First-principles data

1. bilayer of HfSSe (Se-Hf-S from the bottom) on HfSSe (S-Hf-Se from the bottom) sliding from AbC AcB to AbC BaC stacking, bottom-up stacking notation, uppercase anions: LDA (remark: not checked against measurements) formation energy of a shear domain wall within the FK model 0.690 eV/nm, energy per unit length of a tensile strain soliton (FK model) 1.086 eV/nm, FK-model width of a tensile domain boundary 6.78 nm